At the rVV10 level, a Sb substitutional on Te (Sb(Te)) (site 1 of 2) in In4 S1 Se1 Te2 [R3m, no. 160] (1 in 8) shows a substitution energy E_sub of 1.16 eV.
According to DFT-r2SCAN, a Cd substitutional on In (Cd(In)) in Co1 In1 Ni2 Sb1 [P-6m2, no. 187] (1 in 6) (remark: doubtful: it includes the strain energy of another functional's geometry) has a substitution energy E_sub of 0.77 eV.
According to r2SCAN+SOC, a Pt substitutional on Ag (Pt(Ag)) (14-fold site) in Ag3 Sc4 Zr1 [P4/mmm, no. 123] (1 in 12) (remark: doubtful: it includes the strain energy of another functional's geometry) has a substitution energy E_sub of -2.25 eV.
At the DFT-PBEsol level, a Sn substitutional on In (Sn(In)) (next to 3 As and 1 P) in As4 Ga3 In4 P3 [Cm, no. 8] (1 in 12) (remark: doubtful) shows a substitution energy E_sub of 0.53 eV.